With PBEsol, we obtain for rhombohedral Ba3O3S2Si [R3m, no. 160] (remark: doubtful: the cell and its end members may not have kept one structure) an energy of mixing from Ba3SiO5 and Ba3SiS5 in the P-43m structure of 4.234 meV/atom.
With SevenNet-0+D3(BJ) (machine-learned potential), we obtain for orthorhombic Ba3O2S3Si [Cmm2, no. 35] (remark: doubtful: the cell and its end members may not have kept one structure) an energy of mixing from Ba3SiO5 and Ba3SiS5 in the P-43m structure of -29.77 meV/atom.